| formula | symmetry | case | theory | result |
|---|---|---|---|---|
| SnZrO4 | Cmmm, orthorhombic | - | DFT (r2SCAN) | minimum optical phonon frequency ω_min at the Γ point (imaginary modes negative) 124.0 cm^-1; directionally averaged lattice thermal conductivity κL at room temperature 29.49 W/m·K; κl,avg (300 K, no isotope scattering) 30.32 W/m·K |
| Co3Ni2Rh | P4/mmm, tetragonal | - | MACE-MPA-0 (machine-learned potential) | minimum optical phonon frequency ω_min at the Γ point (imaginary modes negative) 97.95 cm^-1 |
| Al2RhNi | P3m1, trigonal | - | SevenNet-l3i5 (machine-learned potential) | minimum optical phonon frequency ω_min at the Γ point (imaginary modes negative) 85.91 cm^-1 |
| NaGaAs | C2/m | -3% biaxial strain in the (001) plane | DFT (LDA) | minimum optical phonon frequency ω_min at the Γ point (imaginary modes negative) 73.32 cm^-1 |
| PbSn2Si | P-6m2, hexagonal | - | DFT (r2SCAN) | minimum optical phonon frequency ω_min at the Γ point (imaginary modes negative) 20.37 cm^-1 |
| BiLiRb2 | Cmcm, orthorhombic | -1% biaxial strain parallel to (001) | PET-OMat-S (machine-learned potential) | minimum optical phonon frequency ω_min at the Γ point (imaginary modes negative) 35.11 cm^-1 |
| Co8Pd | I4/mmm, tetragonal | - | MEAM (force field) | minimum optical phonon frequency ω_min at the Γ point (imaginary modes negative) 150.2 cm^-1 |
| RuNiGaMg | Pmmm | - | PET-OMat-S (machine-learned potential) | minimum optical phonon frequency ω_min at the Γ point (imaginary modes negative) 114.7 cm^-1 |